{"compound": "RbErZnSe3", "space_group": "Cmcm", "system": "Fe on Er's site", "method": "the study of a defect (r2SCAN+rVV10, against HSE06's band edges)", "defect's formation energy in mid-gap, under the growth that favours it [eV]": 0.87}
{"compound": "Ga₈LuO₂₄V₇", "space_group": "P3̄m1, No. 164", "method": "r2SCAN+U", "density [g/cm³]": 5.81, "energy above competing phases [meV/atom]": 55}